Calculated properties

optB88-vdW//rev-vdW-DF2 gives ScBr3 adsorbed on the (111) face of Al3Sc terminated by both aluminum and scandium and already bearing 10.3 scandium adatoms per square nanometer (cell cross-section 1.16 nm^2) (remark: the same calculation in rev-vdW-DF2 missed its lab check on clean surfaces; an adsorbed state may be short-lived; it may split as it lands) an adsorption energy (negative if bound) of -4.41 eV and a change in adsorption energy from the clean surface (positive if weaker) of -1.12 eV.
harmonic transition-state theory on RPBE//rev-vdW-DF2 gives the Al(CH3)2Cl* → Al(CH3)2* + Cl* step on Al-terminated D0₂₃-ZrAl3(110) a log10 of the forward rate constant in s⁻¹ (200 °C) of 11.8, a log10 of the forward rate constant in s⁻¹ (300 °C) of 12.0, a log10 of the forward rate constant in s⁻¹ (400 °C) of 12.1, a log10 of the backward rate constant in s⁻¹ (300 °C, per site at unit coverages) of 11.0 and a log10 of the reaction probability per collision from the gas (300 °C) of -1.1.
r²SCAN+rVV10 gives ZrO2 in the tetragonal P42/nmc structure with Pr replacing 12.5% of the cations, charge-balanced by vacancies on 3.12% of the O sites (unstressed, disorder represented by a single Zr28Pr4O62 quasirandom cell) (remark: not checked against measurements) a Hill bulk modulus of 196 GPa and a Hill shear modulus of 68 GPa.
binary-encounter-Bethe (BEB) theory on G0W0 levels//ωB97X-D3(BJ) predicts that gaseous GaMe2(SMe) (name: (methanethiolato)dimethylgallium) (remark: this method missed its lab check) has a peak total electron-impact ionization cross section of 17.0 Å².
harmonic transition-state theory on optB88-vdW//rev-vdW-DF2 gives CH2C(CH)N(ads) → CHC(CH)N(ads) + H(ads) on CoSi2(110) with mixed Co/Si termination (remark: the same calculation in rev-vdW-DF2 missed its lab check on barriers) a log10 of the forward rate constant in s⁻¹ (200 °C) of 7.4, a log10 of the forward rate constant in s⁻¹ (300 °C) of 8.4, a log10 of the forward rate constant in s⁻¹ (400 °C) of 9.2 and a log10 of the backward rate constant in s⁻¹ (300 °C, per site at unit coverages) of 10.3.
r²SCAN+rVV10 predicts that the reaction Ge-Ge + H2O → Ge-OH + H-Ge of one molecule with one Ge-Ge bond in GeSe glass (Ge–Ge bond length 2.5 Å (typical), attacked Ge with 2 Se and 2 Ge neighbours, leaving Ge with 2 Se and 2 Ge neighbours at 92°, 99° and 144° to the bond, molecule beside the bond before reacting) (remark: a learned potential made the glass) has a Bader charge of the attacked Ge of 0.53 e, a Bader charge of the leaving Ge of 0.52 e, a Bader charge of the molecule's O of -1.25 e and a Bader charge of the transferred H of 0.60 e.
HISS gives Ta replacing Hf near the interface of an amorphous HfO2 layer on amorphous SiO2 (d = 0.1 Å from interface 2 into a-HfO2, local coordination 7 × O) (remark: one site in one model; includes a wider rearrangement of the stack; the same calculation in HSE06 missed its lab check) a transition level above valence band of amorphous HfO2 (+1/-1) of 4.82 eV.
binary-encounter-Bethe (BEB) theory on G0W0 levels//ωB97X-D3(BJ) gives gaseous Pd(allyl)(OH) (name: (allyl)(hydroxo)palladium) (remark: not checked against measurements) a peak total electron-impact ionization cross section of 16.8 Å² and an electron energy at the peak of the ionization cross section of 79 eV.
optB88-vdW//rev-vdW-DF2 gives decomposition of adsorbed CH3OH to adsorbed CH3 and adsorbed OH on Ir(111) with 7.8 preadsorbed Cl atoms per nm² (cell cross-section 1.03 nm^2) (remark: the same calculation in rev-vdW-DF2 missed its lab check on clean surfaces' barriers; the search may have missed a lower arrangement of the layer; a lower path, on which other bonds change too, may exist) an energy of the transition state relative to the gas-phase reactant of 1.96 eV and an energy of the transition state less that on the clean surface, both relative to the gas of 0.55 eV.
r2SCAN gives an O atom (bonded to 4 In; 3.27 Å from the defect) at interstitial H (charge -1; as H on metal; nearest metals Zn at 1.7 Å, Zn at 1.9 Å, In at 2.3 Å, Ga at 2.4 Å and Zn at 3.1 Å) in amorphous In-Ga-Zn oxide (In:Ga:Zn = 5:1:3) (remark: not checked against measurements; a learned potential made the glass; usually not the lowest form at this charge; without the cell's charged background, about 0.2 eV higher per unit of positive charge; with the core hole its sign may differ) an initial-state O 1s binding-energy shift (relative to its element's mean in the defect-free film) of -0.28 eV and an initial-state O 1s binding-energy shift (relative to the same atom without the defect) of -0.30 eV.
r²SCAN+rVV10 gives the band of the rock of PH2 bonded to Si (one mode per cell) at the reacting site after the step PH3(g) → PH2* + H* (at the two atoms of one dimer (bare Si and bare Si)) on bare Si(001)-2×1 (supercell cross-section 2.4 nm²) (remark: not checked against measurements; the product may have lower forms) an infrared intensity (per cell, field normal to the surface) of 2.1 km/mol.
PBEsol at r²SCAN's lattice gives an interstitial H atom in θ-Al2O3 (charge -1, Cs symmetry, local vibrational mode: the 3rd highest of 3, a bend or wag of H across its bonds to Al and Al) a harmonic wavenumber of 1164 cm-1.
r²SCAN ΔSCF on r²SCAN+rVV10 geometries predicts that a surface O atom (bonded to Hf, and to Zr of the adsorbate; 0.1 Å above the adsorbate-free surface's top heavy atom) beside the adsorbed product of the step O-H* + O-Zr(OH)3* → (O)2Zr(OH)2* + H2O (earlier: ZrCl4 binds at O-H and loses Cl as HCl, then H2O replaces the grafted group's Cl with OH, releasing HCl (three times)) on hydroxylated (-111) face of monoclinic-phase HfO2 bearing 2.3 terminal and 2.3 bridging OH groups per square nanometer (adsorbate coverage of 0.76 per nm²) (remark: its lab check passed, but had no case like this; the product may have lower forms) has a core-level O 1s binding energy (from the vacuum level of the adsorbate-free surface, calibrated to one measured line) of 535.04 eV, a core-level O 1s binding-energy shift (relative to the substrate's own line) of -0.17 eV, an initial-state part of the O 1s shift (relative to the substrate's own line) of -0.32 eV and a final-state (screening) part of the O 1s shift (relative to the substrate's own line) of 0.15 eV.
HSE06 gives V_As with 2 H added near the interface of Al2O3 on As-terminated GaAs(001) (distance from interface 1 0.7 Å, within GaAs, upper (001) face ending in As and adjoining Al2O3) (remark: one site in one model; includes a wider rearrangement of the stack; the defect moves or rebonds away from this site; not checked against measurements) a binding energy (positive if bound) relative to 2 free H atoms (charge -1 before and after) of 5.56 eV, a binding energy (positive if bound) relative to 2 free H atoms (Fermi level at mid-gap of GaAs) of 5.56 eV and a binding energy (positive if bound) relative to 2 free H atoms (Fermi level at the CBM of GaAs) of 5.56 eV.
r²SCAN+rVV10 predicts that the etch step (*CH2)Si(CH3)3 + HF(g) → *CH3 + SiF(CH3)3(g) (HF breaking the last Si-C back bond) on OH-terminated SiO2(101) (α-cristobalite, single silanols, 4.9 OH nm⁻²) (supercell cross-section 1.63 nm²) (remark: so low a frequency is only rough) has a lower bound on the transition state's imaginary frequency of 71 cm-1.
RPBE on rescaled rev-vdW-DF2 geometries predicts that substitutional H at a site 2.3 Å below the Pt(111) surface (H relaxed to one side of the vacancy, including the energy of vacancy formation) (remark: the same calculation in rev-vdW-DF2 missed its lab check on pure metals) has a substitution energy (H taken from gaseous ½ H2, Pt returned to solid Pt) of 0.27 eV and a segregation energy (from the like site 4.6 Å deep, negative if this site is favored) of -0.26 eV.